Computed values

a free-standing (101) film of 6 cation layers cut from polar orthorhombic (Pca21) ZrO2, polar axis c, 1×2 cell, with 1 × (O²⁻ added on the positive face and O²⁻ taken off on the negative face) per 74 Å² cell / r2SCAN+rVV10 (remark: the same calculation in HSE06 missed its lab check; the k-mesh can miss a band edge) / ionization energy (IE) from the bulk VBM at the face with positive polarization charge 6.86 eV / bulk-referenced IP on the negative side of the polarization 6.57 eV
a free-standing (010) film of 6 cation layers cut from polar orthorhombic (Pca21) Hf0.5Zr0.5O2, polar axis c, Hf and Zr in alternate planes, at +3% biaxial strain, bare / r2SCAN+rVV10 (remark: not checked against measurements; the k-mesh can miss a band edge) / IP (average of both sides) 7.42 eV / E<sub>ea</sub> averaged over the two sides 3.44 eV / calculated bandgap energy (counting any surface states) 3.98 eV
freestanding (-101)-oriented monoclinic HfO<sub>2</sub> (P21/c) thin film with a thickness of 3 cation layers, clean surface / one-shot HSE06 on r2SCAN+rVV10 orbitals and geometries (remark: not checked against measurements; the film left that phase as it relaxed, and what it became depends on the search; the k-mesh can miss a band edge) / IP (average of both sides) 7.98 eV / E<sub>ea</sub> averaged over the two sides 2.24 eV / calculated bandgap energy (counting any surface states) 5.74 eV